Simulation summary

[r2SCAN, of the electrons alone, at long wavelengths] orthorhombic HfInF7 in Amm2: optical index n = 1.455, birefringence = 0.062
[r2SCAN, of the electrons alone, at long wavelengths] orthorhombic lithium titanium silicate (Li2TiSiO5) in Pmn21: optical index n = 1.827, birefringence = 0.056
[r2SCAN, of the electrons alone, at long wavelengths] monoclinic silver bismuth sulfide (AgBiS2) in C2/c: optical index n = 3.418, birefringence = 0.406
[r2SCAN, of the electrons alone, at long wavelengths] orthorhombic calcium zirconate: optical index n = 2.065, birefringence = 0.020; vs lab value: refractive index 2.06 (orthorhombic perovskite, at 589 nm, greatest principal value)
[r2SCAN, of the electrons alone, at long wavelengths] cubic TaSmRa2O6 in Fm-3m: optical index n = 2.084, birefringence = 0.000
[r2SCAN, of the electrons alone, at long wavelengths] cubic MgFrF3 in Pm-3m: optical index n = 1.580, birefringence = 0.000
[r2SCAN, of the electrons alone] orthorhombic Bi3NaO4Br2 in Amm2: optical index n = 2.250, birefringence = 0.184
[r2SCAN, of the electrons alone, at long wavelengths] rhombohedral sodium hexafluorophosphate (NaPF6) in R-3m: optical index n = 1.363, birefringence = 0.008
[r2SCAN, of the electrons alone, at long wavelengths] RbTaMoO6 in C2: optical index n = 2.090, birefringence = 0.076
[r2SCAN, of the electrons alone, at long wavelengths] orthorhombic TiGeO4 in Pmmm: optical index n = 2.341, birefringence = 0.226
[r2SCAN, of the electrons alone] sulvanite-type copper niobium selenide: optical index n = 2.636, birefringence = 0.000
[r2SCAN, of the electrons alone, at long wavelengths] orthorhombic yttrium scandate (YScO3) in Pnma: optical index n = 2.085, birefringence = 0.054
[r2SCAN, of the electrons alone, at long wavelengths] monoclinic Na2KB3O6 in C2/c: optical index n = 1.535, birefringence = 0.110
[r2SCAN, of the electrons alone, at long wavelengths] delta-terbium disilicate in Pnma: optical index n = 1.772, birefringence = 0.015
[r2SCAN, of the electrons alone, at long wavelengths] LiLu(CN2)2 in C2/m: optical index n = 1.922, birefringence = 0.633
[r2SCAN, of the electrons alone, at long wavelengths] monoclinic lanthanum sulfide bromide (LaSBr) in P21/c: optical index n = 2.196, birefringence = 0.142